Calculated properties

According to r2SCAN+rVV10, an isolated H2S molecule on defect-free, free-standing hexagonal bilayer SiO2 (at the transition state for permeation) has a highest harmonic vibrational frequency of the guest (sheet fixed) of 2738 cm^-1, an ω_harm of the guest (2nd highest mode, fixed sheet) of 2679 cm^-1, a harmonic frequency of the adsorbate's 3rd highest mode (substrate held fixed) of 1204 cm^-1, a 4th highest normal-mode frequency of the guest in the harmonic, frozen-sheet approximation of 395 cm^-1, a 5th highest normal-mode frequency of the guest in the harmonic, frozen-sheet approximation of 383 cm^-1 and a 6th highest normal-mode frequency of the guest in the harmonic, frozen-sheet approximation of 334 cm^-1. According to r2SCAN+rVV10, one Ar atom on free-standing monolayer h-BN with a four-atom hole (one N and its three neighbours) whose 6 rim atoms each carry one H (at the transition state for passing through) has a highest harmonic vibrational frequency of the guest (sheet fixed) of 251 cm^-1 and an ω_harm of the guest (2nd highest mode, fixed sheet) of 228 cm^-1.